AgZnInTe3 (No. 1) was studied in PET-OMAD-S (machine-learned potential), where its average volume per atom equals 31 Å³ per atom. Within PBEsol, TiCuGe (No. 189) (remark: without LO-TO splitting) is found to have a highest phonon wavenumber at q = 0 (without LO–TO splitting) of 302 cm-1.